Computed values

In2AgPSe2 (space group No. 119) / perturbation theory (r²SCAN) / ε∞ used in AMSET 9.1
YNbO8Se2 (space group No. 14) / perturbation theory (r²SCAN) / ε∞ used in AMSET 3.1
kesterite ZnAg2GeS4, temperature: 900, bands: hse06, carriers: electrons, doping: 19 / perturbation theory (r²SCAN) / ε∞ used in AMSET 6.5
Ba2GeAs2 (space group P21/c) / perturbation theory (r²SCAN) / ε∞ used in AMSET 10.2
CuBS2 (space group I-42d) / perturbation theory (r²SCAN) / ε∞ used in AMSET 7.8
BeZn2O3 (space group No. 36), temperature: 600, bands: hse06, carriers: electrons, doping: 19 / perturbation theory (r²SCAN) / ε∞ used in AMSET 3.7
InZn2AgS4 (space group No. 82), temperature: 600, bands: hse06, carriers: electrons, doping: 19 / perturbation theory (r²SCAN) / ε∞ used in AMSET 6.0
TaBO4 (tantalum borate) (space group No. 141) / perturbation theory (r²SCAN) / ε∞ used in AMSET 4.8
KCuZrS3 (space group Cmcm) / perturbation theory (r²SCAN) / ε∞ used in AMSET 7.1
Au3La3Sb4 (space group No. 220) / perturbation theory (r²SCAN) / ε∞ used in AMSET 22.7
VLaN3 (space group No. 14), temperature: 900, bands: hse06, carriers: electrons, doping: 19 / perturbation theory (r²SCAN) / ε∞ used in AMSET 7.3
InSiTe3 (space group R-3), temperature: 600, bands: hse06, carriers: electrons, doping: 19 / perturbation theory (r²SCAN) / ε∞ used in AMSET 10.8
Ba2ZnS3 (space group Pnma) / perturbation theory (r²SCAN) / ε∞ used in AMSET 5.0
Bi2OF4 (space group C2/c) / perturbation theory (r²SCAN) / ε∞ used in AMSET 3.8
Sc2GeTe4 (space group R-3m), temperature: 600, bands: hse06, carriers: holes, doping: 19 / perturbation theory (r²SCAN) / ε∞ used in AMSET 14.4
ZnAlBS4 (space group I-4) / perturbation theory (r²SCAN) / ε∞ used in AMSET 5.2
InSbTe3 (space group No. 160) / perturbation theory (r²SCAN) / ε∞ used in AMSET 23.9
Zn2SiTe4 (space group No. 82), temperature: 600, bands: hse06, carriers: electrons, doping: 19 / perturbation theory (r²SCAN) / ε∞ used in AMSET 8.7
La3AgSnSe7 (space group P63) / perturbation theory (r²SCAN) / ε∞ used in AMSET 8.1
Y3LaSe6 (space group No. 11) / perturbation theory (r²SCAN) / ε∞ used in AMSET 7.2
argutite (germania) / perturbation theory (r²SCAN) / ε∞ used in AMSET 4.0
Sc3BiS6 (space group No. 11) / perturbation theory (r²SCAN) / ε∞ used in AMSET 9.3
GaCuGeTe4 (space group No. 82) / perturbation theory (r²SCAN) / ε∞ used in AMSET 12.8
LaSc3Se6 (space group P21/m) / perturbation theory (r²SCAN) / ε∞ used in AMSET 8.9
epsilon-indium monoselenide / perturbation theory (r²SCAN) / ε∞ used in AMSET 7.2
stannite-type GaZn2CuSe4 / perturbation theory (r²SCAN) / ε∞ used in AMSET 7.7
ordered Mg0.2Zn0.8S (space group No. 82), temperature: 600, bands: hse06, carriers: electrons, doping: 19 / perturbation theory (r²SCAN) / ε∞ used in AMSET 5.0
Bi2SeS2 (space group No. 62), temperature: 600, bands: hse06, carriers: electrons, doping: 19 / perturbation theory (r²SCAN) / ε∞ used in AMSET 12.8
Zn2PI (space group I-42d) / perturbation theory (r²SCAN) / ε∞ used in AMSET 6.5
K2Sb4S7 (space group No. 15) / perturbation theory (r²SCAN) / ε∞ used in AMSET 6.6
AuNa2Sb (space group No. 63), temperature: 600, bands: hse06, carriers: holes, doping: 19 / perturbation theory (r²SCAN) / ε∞ used in AMSET 13.1
SnMg2GeN4 (space group No. 7), temperature: 300, bands: hse06, carriers: electrons, doping: 19 / perturbation theory (r²SCAN) / ε∞ used in AMSET 5.1